DFT results

compound; case; theory; remark; r(Ir···O) of the scissile bond in the transition structure [angstrom]; magnitude of the TS imaginary frequency with the slab atoms held fixed [1/cm]; transition-state net Bader charge of the adsorbate [e]; zero-point energy correction to the forward activation energy [eV]
elementary step Ir(acac)(CO)2(ads) → Ir(CO)2(ads) + acac(ads) on NH-precovered Ir(111) (5.6 NH/nm²); 1.61 nm² cell, acac: acetylacetonate; rev-vdW-DF2; "the layer has a lower arrangement that the search missed; the barrier may be far too high, as the path may not begin at the reactant's lowest pose; the layer rearranges into a higher form than its reference, and a lower one may exist; the search may have missed a lower arrangement of the layer; DFT didn't follow the whole path"; 2.42; 37; -0.80; -0.09